First-principles data

In₃SrBa₂ [No. 65] was studied in r2SCAN meta-GGA, where its width of the energy range where the principal components of Re ε differ in sign equals 0.00 eV and its average imaginary part of the interband relative permittivity (800–2500 nm) equals 25. ZnFe₃Mn₂ [No. 123] was studied in r2SCAN meta-GGA, where its width of the energy range where the principal components of Re ε differ in sign equals 0.00 eV and its average imaginary part of the interband relative permittivity (800–2500 nm) equals 51. Within r2SCAN meta-GGA, GaPdMg [No. 187] is found to have a width of the energy range where the principal components of Re ε differ in sign of 0.00 eV and an average imaginary part of the interband relative permittivity (800–2500 nm) of 30. Within r2SCAN meta-GGA, Pd₂MgCa₂ [No. 71] is found to have a width of the energy range where the principal components of Re ε differ in sign of 0.00 eV and an average imaginary part of the interband relative permittivity (800–2500 nm) of 25. Within r2SCAN meta-GGA, Mg₂Y [No. 62] is found to have a width of the energy range where the principal components of Re ε differ in sign of 0.00 eV and an average imaginary part of the interband relative permittivity (800–2500 nm) of 35. B19 PdZr was studied in r2SCAN meta-GGA, where its width of the energy range where the principal components of Re ε differ in sign equals 0.00 eV and its average imaginary part of the interband relative permittivity (800–2500 nm) equals 37. Within r2SCAN meta-GGA, Nb6RuZn [I4/mmm] is found to have a width of the energy range where the principal components of Re ε differ in sign of 0.00 eV and an average imaginary part of the interband relative permittivity (800–2500 nm) of 64. SrMg5Au2 [Immm] was studied in r2SCAN meta-GGA, where its width of the energy range where the principal components of Re ε differ in sign equals 0.00 eV and its average imaginary part of the interband relative permittivity (800–2500 nm) equals 37. CaMg11Pd [C2/m] was studied in r2SCAN meta-GGA, where its width of the energy range where the principal components of Re ε differ in sign equals 0.00 eV and its average imaginary part of the interband relative permittivity (800–2500 nm) equals 48. Within r2SCAN meta-GGA, ordered Mg₀.₇₅Zn₀.₂₅Al₃ [No. 123] is found to have a width of the energy range where the principal components of Re ε differ in sign of 0.00 eV and an average imaginary part of the interband relative permittivity (800–2500 nm) of 64. Co2Ni3Cu [P4/mmm] was studied in r2SCAN meta-GGA, where its width of the energy range where the principal components of Re ε differ in sign equals 0.00 eV and its average imaginary part of the interband relative permittivity (800–2500 nm) equals 39. Ga₄Au₃La₂Ge [No. 115] was studied in r2SCAN meta-GGA, where its width of the energy range where the principal components of Re ε differ in sign equals 0.00 eV and its average imaginary part of the interband relative permittivity (800–2500 nm) equals 37. AlB2-type TiU₂ was studied in r2SCAN meta-GGA, where its width of the energy range where the principal components of Re ε differ in sign equals 0.00 eV and its average imaginary part of the interband relative permittivity (800–2500 nm) equals 87. Within r2SCAN meta-GGA, Mo₅Ta₄Hf [No. 123] is found to have a width of the energy range where the principal components of Re ε differ in sign of 0.00 eV and an average imaginary part of the interband relative permittivity (800–2500 nm) of 33. Within r2SCAN meta-GGA, Sn₂AgMg₃ [No. 123] is found to have a width of the energy range where the principal components of Re ε differ in sign of 0.00 eV and an average imaginary part of the interband relative permittivity (800–2500 nm) of 34. Ni2RhGa [P4/mmm] was studied in r2SCAN meta-GGA, where its width of the energy range where the principal components of Re ε differ in sign equals 0.00 eV and its average imaginary part of the interband relative permittivity (800–2500 nm) equals 38. Sr2Au2Sn [Immm] was studied in r2SCAN meta-GGA, where its width of the energy range where the principal components of Re ε differ in sign equals 0.00 eV and its average imaginary part of the interband relative permittivity (800–2500 nm) equals 31. Within r2SCAN meta-GGA, Zn₅Cu₂Sr [No. 71] is found to have a width of the energy range where the principal components of Re ε differ in sign of 0.00 eV and an average imaginary part of the interband relative permittivity (800–2500 nm) of 52. Within r2SCAN meta-GGA, Sc₆PSe₂S₃ [No. 12] is found to have a width of the energy range where the principal components of Re ε differ in sign of 0.00 eV and an average imaginary part of the interband relative permittivity (800–2500 nm) of 28. Within r2SCAN meta-GGA, AlAuCa [No. 189] is found to have a width of the energy range where the principal components of Re ε differ in sign of 0.00 eV and an average imaginary part of the interband relative permittivity (800–2500 nm) of 37. Within r2SCAN meta-GGA, Ga₂Ag₂Ca [No. 139] is found to have a width of the energy range where the principal components of Re ε differ in sign of 0.00 eV and an average imaginary part of the interband relative permittivity (800–2500 nm) of 23. Within r2SCAN meta-GGA, Ba2ScPt4Ga3 [P-4m2] is found to have a width of the energy range where the principal components of Re ε differ in sign of 0.00 eV and an average imaginary part of the interband relative permittivity (800–2500 nm) of 38. AgPt₃Ba₂Sb₄ [No. 115] was studied in r2SCAN+rVV10, where its width of the energy range where the principal components of Re ε differ in sign equals 0.00 eV and its average imaginary part of the interband relative permittivity (800–2500 nm) equals 26. Within r2SCAN meta-GGA, BaZnAl2 [R3m] is found to have a width of the energy range where the principal components of Re ε differ in sign of 0.00 eV and an average imaginary part of the interband relative permittivity (800–2500 nm) of 39.